DFT results

We ran GLLB-SC on ZrBr4 (#13) (biaxial ε∥ = +1.5%, (001) plane) (remark: doubtful) and found that its mean electron effective mass is 2.73 electron masses.